Computed values

transition-state theory on HSE06-D3(BJ)//r2SCAN+rVV10 predicts that the reaction O-H* + AlMe2(OiPr) → O-AlMe(OiPr)* + CH4 (AlMe2(OiPr) = isopropoxodimethylaluminium) at a full inhibitor layer of (dimethylamino)trimethylsilane (bound by SiMe3(NMe2) + H* → SiC3H9* + C2H7N; 2.8 per nm²), less one molecule per cell, on non-crystalline SiO2 with 4.1 surface OH groups per square nanometer (cell footprint 1.45 nm², gas pressure set to 10 Pa) (remark: not checked against measurements; an unconfirmed saddle; one patch of a glass that a learned potential made; the slab has a lower form; with estimated vibrations) has a common logarithm of the forward reaction rate coefficient (per second, from the adsorbed state) at 250 °C of 6.4.